DFT results

SrCaAu2Zn in Imm2
functional: r²SCAN
volume: 24.5 Å³/atom

LiNiAl2 in Fm-3m
functional: HISS
volume: 12.3 Å³/atom

ScZrNi2 in P4/mmm
functional: GGA-PBEsol
volume: 15.7 Å³/atom

Sn3Ge2SiN8 in R3m
functional: PET-OMat-S (machine-learned potential)
volume: 11.6 Å³/atom